Computed values

Q: What does HSE06-D3(BJ) give for the band of the symmetric C-H stretch of CH3 bonded to Si (3 modes per cell) at the reacting site after the step O-H* + SiMe3(NMe2) → O-SiMe3* + HNMe2 on hydroxylated α-quartz SiO2(10-10) with 7.6 vicinal Si–OH per nm² (1.3 nm² cell) (remark: the product may have lower forms)?
A: The average interatomic distance in the bonds that stretch is 1.093 Å.